Computed values

formula & space group & system & method & remark & result \\
\hline
La$_2$SnSe$_5$ & - & (100)-oriented slab, thickness t ≈ 12 Å (ordered-cell indices) & rev-vdW-DF2 & doubtful & WF 5.36 eV \\
orthorhombic TiOCl & Pmmn & two-dimensional crystal, 1L & DFT (LDA) & - & density of states within about 0.2 eV of the Fermi energy 0.530 states/eV per atom \\
Nb2CN & Cmc21 & neutral Nb vacancy, 32-atom cell, from the pure elements & r2SCAN+SOC & doubtful: it includes the strain energy of another functional's geometry & formation energy 4.23 eV \\
cubic Ti$_3$VN$_4$ & Pm-3m & - & DFT-PBEsol & - & density of states within about 0.4 eV of the Fermi energy 0.539 states/eV per atom; DOS spin polarization near E$_F$ 13.31 %; G$_{VRH}$ 202.8 GPa; VRH Young's modulus 498.8 GPa; highest Gamma-point phonon wavenumber of the calculated cell 578.5 1/cm; largest local spin magnetic moment μ$_{spin}$ 0.533 μB \\